DFT results

Formula & Space group & System & Functional & Remark & Result \\
\hline
Ge6SiC & Cm & (010) surface, 9.4 Å film & GGA-PBEsol & - & specific surface energy 0.76 J m⁻² \\
ordered Sn0.5Ge0.5Se0.625Te0.375 & Pm & isolated sheet, layer count 1 & LDA & doubtful & CBM depth below vacuum 3.87 eV \\
GdVO4 & I41/amd & (100) surface, 10.8 Å film & HSE & - & largest atomic spin magnetic moment 6.939 μ_B \\
SrLa2O4 & Fd-3m & Hf-on-La substitution, 1/8 substitution & r²SCAN & - & a-axis lattice constant 10.22 angstrom; mean dopant-site bond length (CN = 6) 2.122 angstrom; change in average atomic volume -2.928 % \\